Computed values

We ran r2SCAN+D3(BJ)-ATM on Y3ScC2Se2(11-20) in P3m1 (slab thickness = 7.3 Å) (remark: doubtful: it includes the strain energy of another functional's geometry) and found that its surface energy γ is 1.46 J/m2.
We ran DFT (r2SCAN) on NiTi2O5(001) in Cmcm (slab thickness = 9.8 Å) and found that its surface energy γ is 1.39 J/m2.
We ran DFT (r2SCAN) on the (100) surface of Cd4ZnS5 in Imm2 (6.1 Å film) and found that its surface energy γ is 0.49 J/m2.
We ran mBEEF on the (110) surface of MgPtPdAl in F-43m (13.1 Å film) (remark: doubtful: it includes the strain energy of another functional's geometry) and found that its surface energy γ is 1.29 J/m2.
We ran optB88-vdW on BaCaZnP2(100) in Cmc2_1 (slab thickness = 4.2 Å) (remark: doubtful: it includes the strain energy of another functional's geometry) and found that its surface energy γ is 0.85 J/m2.
When IrCo5Ni(100) in I4mm (slab thickness = 6.3 Å) is calculated with BLYP (remark: doubtful: it includes the strain energy of another functional's geometry), the surface energy γ is 2.00 J/m2.
We ran DFT (PBEsol) on the (11-20) surface of Ta2NbCN2 in P3m1 (7.4 Å film) and found that its surface energy γ is 3.20 J/m2.
When cristobalite SiO2(101) in P4_12_12 (slab thickness = 12.3 Å) is calculated with DFT (PBEsol), the surface energy γ is 0.56 J/m2. Experimentally, SiO2 (amorphous) has a mean surface energy of 0.259 J/m² (296 K, surface in air, HF solution calorimetry).
When YPt2Si(100) in Pnma (slab thickness = 10.9 Å) is calculated with hybrid DFT (HSE06) (remark: doubtful: it includes the strain energy of another functional's geometry), the surface energy γ is 1.94 J/m2.
When InGaSe3(010) in Cc (slab thickness = 17.9 Å) is calculated with PET-OMAD-S (machine-learned potential), the surface energy γ is 0.33 J/m2.
When CaLa2Ni4Ga2(010) in C2/m (slab thickness = 4.1 Å) is calculated with DFT (r2SCAN), the surface energy γ is 1.12 J/m2.
We ran DFT (LDA) on MgCuP(001) in P4/nmm (slab thickness = 12.2 Å) (remark: doubtful: it includes the strain energy of another functional's geometry) and found that its surface energy γ is 0.91 J/m2.
We ran MACE-MPA-0+D3(BJ) (machine-learned potential) on RuIn3(100) in P4_2/mnm (slab thickness = 17.5 Å) and found that its surface energy γ is 1.56 J/m2.
When AgSn2As3(010) in Cc (slab thickness = 12.8 Å) is calculated with PET-OMat-S (machine-learned potential), the surface energy γ is 0.41 J/m2.
When Ag4CuZn5(110) in P4/mmm (slab thickness = 8.3 Å) is calculated with r2SCAN+SOC (remark: doubtful: it includes the strain energy of another functional's geometry), the surface energy γ is 1.07 J/m2.
When Pt6Cu5Al(010) in Cmmm (slab thickness = 17.6 Å) is calculated with EAM (force field), the surface energy γ is 2.47 J/m2.
We ran MACE-MPA-0 (machine-learned potential) on Ta4Nb5(100) in I4/mmm (slab thickness = 4.9 Å) and found that its surface energy γ is 2.46 J/m2.
When the (010) surface of BaPdIn in C2/m (9.5 Å film) is calculated with DFT (r2SCAN), the surface energy γ is 0.80 J/m2.
When the (100) surface of Hf2Ti4In3 in C2/m (20.7 Å film) is calculated with DFT (PBEsol), the surface energy γ is 1.78 J/m2.
We ran r2SCAN+D3(BJ)-ATM+SOC on SrCu2Si2(100) in I4/mmm (slab thickness = 6.2 Å) (remark: doubtful: it includes the strain energy of another functional's geometry) and found that its surface energy γ is 1.37 J/m2.
When ordered Ba0.5Sr0.5Cl2(11-20) in R-3m (slab thickness = 10.0 Å) is calculated with BLYP (remark: doubtful: it includes the strain energy of another functional's geometry), the surface energy γ is 0.18 J/m2.
When the (11-20) surface of KAgF6 in R-3m (11.5 Å film) is calculated with DFT (r2SCAN), the surface energy γ is 0.11 J/m2.
We ran PET-MAD-S 1.6 (machine-learned potential) on Pd8CuSi2(001) in Immm (slab thickness = 17.1 Å) and found that its surface energy γ is 1.48 J/m2.
We ran r2SCAN+D3(BJ) on BeGeSb2(110) in I-42d (slab thickness = 6.2 Å) and found that its surface energy γ is 0.95 J/m2.